First-principles data

We ran r2SCAN on CaMgTl2Br3Cl3 (space group P1) (remark: doubtful: the cells may differ in a second way, such as a distortion that only some of them made, so their differences needn't come from the stated change) and found that its mean electronic relative permittivity is 3.593.
We ran PBEsol on Ti2MoPd3Ge3 (space group Amm2) and found that its formation energy is -0.57 eV/atom.
When Al2Ga4As3Sb3 (space group P3m1) is calculated with HSE06, the calculated band gap is 0.54 eV.
We ran optPBE-vdW on chalcopyrite AgInSe2 (space group I-42d) and found that its lowest optical phonon at the zone centre (negative if imaginary) is 21.81 cm⁻¹.
We ran HSE06 on MgLa2SnO6 (space group R-3) and found that its volume is 12.8 Å³/atom.
When YScOSe2 (space group P4/nmm) is calculated with HSE06, the calculated band gap is 0.54 eV.
When In2GaAl2N5 (space group R3m) (+1% [1-100] uniaxial strain) is calculated with PBEsol, the energy relative to the unstrained cell is 0.835 meV/atom and the uniaxial stress, positive in tension is 2.136 GPa.
When SrAgSi (space group I-4m2) is calculated with rev-vdW-DF2, the density of states within about 0.2 eV of the Fermi level is 0.590 states/eV per atom.
When YPd (space group Cmcm) is calculated with AM05, the density of states within about 0.2 eV of the Fermi level is 0.681 states/eV per atom and the mean Fermi velocity is 4.863 10⁵ m/s.
When Cd4Se3O (space group Cm) is calculated with HSE06, the calculated band gap is 0.66 eV.
We ran PBEsol on Sc3B4 (space group Immm) and found that its calculated band gap is 0.00 eV.
When RbBrF2 (space group P63/mmc) (+2.25% shear strain between [0001] and [1-100]) is calculated with vdW-DF3-opt2, the calculated smallest direct gap is 2.626 eV.